- TiRh2Al3(110) [P4/mmm], 6.2 Å slab: hybrid DFT (HSE06) calculated energy gap 0.00 eV
- Y2Cr2CSi2(100) [C2/m], 4.3 Å slab: DFT (r2SCAN) electron work function 3.88 eV